Q: What does r²SCAN+SOC give for the (100) Rh2Pt surface in I4/mmm, no. 139 (5.4 Å thick) (remark: doubtful: it includes the strain energy of another functional's geometry)?
A: The surface energy σ is 2.49 J/m^2.

When bulk HfB (cubic, Fm-3m) is measured, the band gap is 0 eV (a metal, no gap).
Q: What does HISS give for the (001) surface of HfB in Cmcm (8.0 Å film)?
A: The theoretical bandgap is 0.00 eV.

Q: What does HSE give for KZnSb in P-6m2?
A: The theoretical Eg (direct) is 1.230 eV.

Q: What does HSE give for the (101) Rb2TeBr4I2 surface in I4/m, no. 87 (6.4 Å thick)?
A: The surface energy σ is 0.04 J/m^2.

Q: What does r²SCAN give for LaBiO3 in R-3, no. 148?
A: The theoretical bandgap is 3.24 eV.

Task: estimate the PBEsol+DMFT result for RuCd6 in Fm-3m, no. 225.
Answer: max. long-lived d moment (PM state) 0.150 Bohr magnetons, largest equal-time local magnetic moment of any d shell 1.370 Bohr magnetons and quasiparticle mass renormalization 1.118

Task: estimate the BEEF-vdW result for NaAcPb2S4 in I4/mmm (remark: doubtful: it includes the strain energy of another functional's geometry).
Answer: formation energy -1.29 eV per atom

Task: estimate the GGA-PBEsol result for the (100) Ta2NbMo5 surface in I4/mmm, no. 139 (4.5 Å thick).
Answer: near-Fermi-level density of states (DOS, window half-width ≈ 0.2 eV) 1.227 states/eV per atom

Q: What does r²SCAN give for a H_i^{×} center in HfTi3C2 in P6_3/mmc, no. 194 (periodic cell with 48 atoms)?
A: The near-Fermi-level density of states (DOS, window half-width ≈ 0.4 eV) is 0.579 states/eV per atom.

In the lab, bulk Pd2Bi (B8_1, P63/mmc) shows a band gap of 0 eV (a metal, no gap).
Task: estimate the r²SCAN result for the (110) surface of Pd2Bi in Cmc21 (10.1 Å film).
Answer: theoretical bandgap 0.00 eV

Q: What does r²SCAN give for Rh2As2TeSe in P2_1, no. 4?
A: The shear modulus (VRH average) is 85.96 GPa, the Young's modulus (Voigt–Reuss–Hill average) is 212.5 GPa, the mixing energy relative to RhAsTe and RhAsSe in the P213 structure is 24.30 meV/atom, the ν_VRH is 0.236, the longitudinal sound speed in the polycrystalline material is 5.492 km s⁻¹ and the speed of sound (shear waves, polycrystal) is 3.228 km s⁻¹.

Q: What does r²SCAN+rVV10 give for Te substituting for Bi (site 1 of 2) in SiBi4Se7 in P-3m1 (1 in 12)?
A: The substitution energy is 1.78 eV.